LDA gives Al/MgS(2 ML)/GaP(110) an electron barrier Φ_e of 1.95 eV, a log10 DOS at mid-gap of 12.95 per eV and cm² and a work of separation of 1.47 J/m2.

As measured, Ti on Si has a Schottky barrier for electrons of 0.5 eV (n-type, doping below 1e17 cm-3). LDA predicts that Si(110) with an overlayer of Ti has an electron barrier Φ_e of 0.776 eV, a work of separation of 6.45 J/m2 and a Fermi-level pinning slope S of 0.097.

LDA predicts that the Ti–ZnSe–Ge(110) junction with 1 atomic planes of ZnSe has an electron barrier Φ_e of 1.08 eV, a log10 DOS at mid-gap of 14.55 per eV and cm² and a Fermi-level pinning slope S of 0.14.

r2SCAN gives Al/ZnSe(2 ML)/GaAs(110) an electron barrier Φ_e of 1.00 eV.